Simulation summary

exit-channel complex of the gas-phase MoH(O)2F + SiH4 → MoH2(O)2 + SiH3F ligand exchange, spin-zero state / PW6B95-D3(BJ)//ωB97X-D3(BJ) (remark: not checked against measurements) / relative enthalpy ΔH at 298 K (isolated reactants taken as zero): -0.7 kJ mol⁻¹
the reactant complex of the gas-phase oxidative addition Ir(EtCp) + Cl2 → Ir(EtCp)Cl2, triplet / PBE0-D3(BJ)//ωB97X-D3(BJ) (remark: not checked against measurements; strong spin-orbit coupling is left out) / relative enthalpy ΔH at 298 K (isolated reactants taken as zero): -16.3 kJ mol⁻¹
intermediate formed when CH4 oxidatively adds to RuCl2(CO)2 in the gas phase to afford RuH(CH3)Cl2(CO)2, 2S+1 = 1, both reactant-side and product-side bonds present / ωB97M-V//ωB97X-D3(BJ) (remark: not checked against measurements) / relative enthalpy ΔH at 298 K (isolated reactants taken as zero): -25.8 kJ mol⁻¹
intermediate of the gas-phase ligand exchange Ta(N(CH3)2)5 + AlH(CH3)2 → TaH(N(CH3)2)4 + Al(N(CH3)2)(CH3)2, 2S+1 = 1, both reactant-side and product-side bonds present / PBE0-D3(BJ)//ωB97X-D3(BJ) (remark: not checked against measurements) / relative enthalpy ΔH at 298 K (isolated reactants taken as zero): -150.5 kJ mol⁻¹
entrance-channel complex of the gas-phase abstraction reaction Sb(N(CH3)2)3 + O -> Sb(CH3NCH2)(N(CH3)2)2 + OH, 2S+1 = 3 / ωB97M-V//ωB97X-D3(BJ) (remark: not checked against measurements) / relative enthalpy ΔH at 298 K (isolated reactants taken as zero): -142.0 kJ mol⁻¹
WOF4·CH3CH(CH3)OH reactant complex preceding gas-phase protolysis to WO(CH3CH(CH3)O)F3 + HF, spin-zero state / r²SCAN-D4//ωB97X-D3(BJ) (remark: not checked against measurements) / relative enthalpy ΔH at 298 K (isolated reactants taken as zero): -90.3 kJ mol⁻¹
reactant complex of the gas-phase protolysis Al(CH3CH(CH3)O)(CH3)2 + CH3OH → Al(CH3O)(CH3)2 + CH3CH(CH3)OH, spin-zero state / r²SCAN-D4//ωB97X-D3(BJ) (remark: not checked against measurements) / relative enthalpy ΔH at 298 K (isolated reactants taken as zero): -85.7 kJ mol⁻¹
product complex for the gas-phase protonolysis reaction Hf(CH3O)4 + HCOOH → Hf(CH3O)3(HCOO) + CH3OH, spin-zero state / PBE0-D3(BJ)//ωB97X-D3(BJ) (remark: not checked against measurements) / relative enthalpy ΔH at 298 K (isolated reactants taken as zero): -94.7 kJ mol⁻¹